NaAg4Cl5 [I4/mmm] was studied in r2SCAN, where its hole effective mass (harmonic mean over directions) equals 0.821 mₑ. Within r2SCAN, Y4SeO3F4 [I4mm, tetragonal] (remark: doubtful) is found to have a hole effective mass (harmonic mean over directions) of 0.792 mₑ. Within LDA, AlGaSSe2 [Cc, monoclinic] is found to have a hole effective mass (harmonic mean over directions) of 0.456 mₑ and an energy of mixing ΔE_mix (reference states: Ga2SSe2 and Al2SSe2, both in space group I41md) of 2.429 meV per atom. K2Ca2BiAs [P4mm, tetragonal] was studied in rMS-RPBEl (remark: doubtful), where its hole effective mass (harmonic mean over directions) equals 1.777 mₑ. AlPO3Se [P1, triclinic] was studied in PBEsol, where its hole effective mass (harmonic mean over directions) equals 2.430 mₑ, its isotropic shear modulus μ (Hill approximation) equals 20.56 GPa, its isotropic Young's modulus in the Voigt–Reuss–Hill (VRH) scheme equals 48.07 GPa, its ν (Hill average) equals 0.169 and its longitudinal wave velocity of the polycrystalline aggregate equals 4.260 km s⁻¹. Within r2SCAN, Sn6SiS8 [F-43m, cubic] (remark: doubtful) is found to have a hole effective mass (harmonic mean over directions) of 1.651 mₑ. LiNbPtZn [F-43m, cubic] was studied in WC, where its hole effective mass (harmonic mean over directions) equals 0.215 mₑ. Within r2SCAN+D3(BJ)-ATM, CuMgZnAlS4 [I-4, tetragonal] is found to have a hole effective mass (harmonic mean over directions) of 1.102 mₑ, a highest Γ-point phonon frequency of the simulation cell of 434.6 1/cm and an energy of mixing ΔE_mix (reference states: CuZn2AlS4 and CuMg2AlS4, both in space group I-42m) of 1.533 meV per atom. Mg2CdZnO4 [P3m1, trigonal] was studied in PBEsol+D3(BJ), where its hole effective mass (harmonic mean over directions) equals 1.017 mₑ. Within vdW-DF-cx, MgGeSbAsO8 [Cm, monoclinic] (remark: doubtful) is found to have a hole effective mass (harmonic mean over directions) of 1.403 mₑ. Within PBEsol, CdZn6Se7 [R3m, rhombohedral] is found to have a hole effective mass (harmonic mean over directions) of 0.336 mₑ. Cd2AsCl [I-42d, tetragonal] was studied in r2SCAN-L (remark: doubtful), where its hole effective mass (harmonic mean over directions) equals 2.194 mₑ. Pb4S3Se [Pmmn, orthorhombic] was studied in LDA, where its hole effective mass (harmonic mean over directions) equals 0.429 mₑ. Within r2SCAN, K3NaSiCN4 [Cm, monoclinic] (remark: doubtful) is found to have a hole effective mass (harmonic mean over directions) of 3.842 mₑ. MgCd4TeS4 [Imm2, orthorhombic] was studied in PBEsol, where its hole effective mass (harmonic mean over directions) equals 0.366 mₑ, its highest Γ-point phonon frequency of the simulation cell equals 351.2 1/cm and its energy of mixing ΔE_mix (reference states: MgCd4Te5 and MgCd4S5, both in space group Imm2) equals 35.73 meV per atom. Pb2OSe [I-42d, tetragonal] was studied in r2SCAN, where its hole effective mass (harmonic mean over directions) equals 0.594 mₑ.